| compound | space group | theory | volume [Å³/atom] |
|---|---|---|---|
| orthorhombic Ag3Zn4 | Immm | r²SCAN | 15.3 |
| Sc4CuGaAl2 | R-3m | r²SCAN | 18.7 |
| tetragonal HfZr3Fe4 | P4/mmm | r²SCAN | 15.9 |
| tetragonal TlCu4Se3 | P4/mmm | r²SCAN | 19.4 |
| trigonal TlInF6 | P-31c | r²SCAN | 15.0 |
| MnP4O12 | P21 | r2SCAN+U | 13.9 |
| hexagonal Sc3CoGa5 | P-62m | r²SCAN | 16.7 |
| rhombohedral LaMgCu4Al2 | R-3m | r²SCAN | 17.2 |